First-principles data

| Compound | Symmetry | Theory | Remark | Result |
|---|---|---|---|---|
| orthorhombic FeRe2V2Si | Cmmm | r2SCAN | - | largest atomic moment 1.74 μB; magnetisation 0.00 T; size of the spin polarisation at Fermi level 0.0 %; lead of parallel spins over the best other order -63 meV per magnetic atom |
| rhombohedral MnMgCl6 | R3 | r²SCAN+rVV10 | the magnetic order is undecided | largest atomic moment 2.90 μB; magnetisation 0.19 T; lead of parallel spins over the best other order 0.0 meV per magnetic atom |